Ni4O3 (space group P4/mmm)
functional: r2SCAN
density: 7.20 g/cc
ΔE vs. competing phases: 55 meV atom⁻¹
cohesive energy per atom: 4.82 eV atom⁻¹
electronic density of states at the Fermi level N(EF): 0.15 per eV per atom

Y2Si2O7 (space group P41212), (001) surface
functional: r2SCAN
E_surf: 1.17 J/m²

Ti5CN3 (space group P1)
functional: r2SCAN
degree of elongation of the equilibrium particle shape: 1
equilibrium morphology flatness: 1.01
largest {hkl} Wulff area fraction: 34 %
area-weighted mean surface energy from the Wulff construction: 1.76 J/m²
E_form (5 nm NP): -1.437 eV atom⁻¹
degree of sphericity of the equilibrium crystal habit: 0.81

TiVC2 (space group R-3m)
functional: r2SCAN
V/N: 9.5 Å³/atom

Na3La2(BO3)3 (space group Amm2)
functional: r2SCAN
net magnetization: 0.00 μB per atom

SbSi3N3(10-10) slab (space group P6_3mc)
functional: DD-RSH-CAM, as a correction to r2SCAN
IP (DD-RSH-CAM, most stable surface): 5.86 eV
EA (DD-RSH-CAM): 3.14 eV

NiPd2Pt2(105) slab (space group P4/mmm)
functional: r2SCAN
E_surf: 1.67 J/m²

La3Y2Al3O12 (space group Ia-3d), (100) surface
functional: PBEsol
remark: may be polar
E_surf: 1.47 J/m²

LaAg2In (space group Fm-3m)
functional: PBEsol
formation energy per atom: -0.38 eV atom⁻¹

YMg5SiH (space group P4/nmm)
functional: r2SCAN
net magnetization: 0.00 μB per atom

Zn2ScSbO6(10-14) slab (space group R3)
functional: r2SCAN
remark: may be polar
E_surf: 1.73 J/m²

Bi4NbO7Cl3 (space group Pc)
functional: r2SCAN+rVV10
density: 7.60 g/cc
ΔE vs. competing phases: 45 meV atom⁻¹
cohesive energy per atom: 4.52 eV atom⁻¹

V2O(BO3) (space group Pnma)
functional: r2SCAN
shear modulus μ: 63 GPa
E: 168 GPa

CsRu2P2 (space group I4/mmm), face: (0 0 1)
functional: r2SCAN
area-weighted mean surface energy from the Wulff construction: 0.71 J/m²
largest {hkl} Wulff area fraction: 55 %
equilibrium morphology flatness: 3.41
degree of elongation of the equilibrium particle shape: 1
degree of sphericity of the equilibrium crystal habit: 0.74
E_form (5 nm NP): -0.581 eV atom⁻¹

BaSr3In2O6Cl2 (space group Pm)
functional: r2SCAN+rVV10
formation energy per atom: -2.47 eV atom⁻¹

HgBeTe2 (space group I-42d), interstitial hydrogen
functional: the study of a defect (r2SCAN+rVV10, against HSE06's band edges)
defect formation energy (DFE) with EF at the center of the band gap, under defect-favoring growth conditions: 1.44 eV

La2ThAlC (space group P4/mmm)
functional: PBEsol
shear modulus μ: 44 GPa
E: 108 GPa

Y3ScAl4O12 (space group Pm)
functional: r2SCAN
bulk elastic modulus: 215 GPa

Ca3EuCl4F4 (space group P4mm)
functional: r2SCAN
formation energy per atom: -3.51 eV atom⁻¹

SrZr(BO3)2 (space group R-3)
functional: r2SCAN
computed energy gap: 5.27 eV

RbYSn2O6 (space group P2_1/c)
functional: HSE06
computed energy gap: 2.90 eV

Sr3Ga2V3O12 (space group Ia-3d)
functional: HSE06
computed energy gap: 2.72 eV

Nb2O5 (space group I-4)
functional: a learned potential, on slabs that it relaxed and DFT didn't
area-weighted surface energy of the Wulff shape (MLIP-relaxed slabs, no DFT relaxation): 0.95 J/m²
Wulff area fraction of the main facet family from slabs relaxed with a machine-learning potential but not with DFT: 63 %
Wulff shape flatness (MLIP-relaxed slabs, no DFT relaxation): 1
elongation of the Wulff construction from slabs optimized with a machine learning interatomic potential but not with DFT: 1.1
Wulff shape sphericity (MLIP-relaxed slabs, no DFT relaxation): 0.86

Cr2TiO5(10-1) slab (space group C2/c)
functional: r2SCAN
remark: on (10−1), N next to Cr and Ti, H to O
r2SCAN final-state (FS) energy of NH3 split into neighbouring adsorbates: -1.16 eV

Hf3NiPdPtAlSnSb (space group Cm)
functional: r2SCAN
shear modulus μ: 72 GPa
E: 184 GPa

Sr3GeN3 (space group R-3)
functional: r2SCAN
lowest formation energy of an AB + BA antisite defect pair: 3.67 eV

In3Ga5O9N2 (space group P3m1)
functional: the study of doping limits (r2SCAN, against HSE06's band edges)
p-type doping limit above the VBM: 2.53 eV
n-type doping limit below the conduction band minimum: -0.89 eV

SrNb3Cl3F6 (space group C2/m)
functional: r2SCAN
V/N: 19.0 Å³/atom

KCr20S32 (space group C2/m)
functional: r2SCAN
V/N: 20.6 Å³/atom

CaPbMg7Si7F48 (space group R3)
functional: HSE06
computed energy gap: 6.32 eV

Ba12Zn12ZrTiS28 (space group I4/m)
functional: HSEsol
formation energy per atom: -1.67 eV atom⁻¹

LiIn2AsTe2 (space group I-4m2)
functional: r2SCAN+rVV10
bulk elastic modulus: 36 GPa